- TaZn (Fd3̄m): r²SCAN net magnetic moment μ 0.00 μB/atom
- Rb₂KAgF₆ (I4/m): r²SCAN net magnetic moment μ 0.00 μB/atom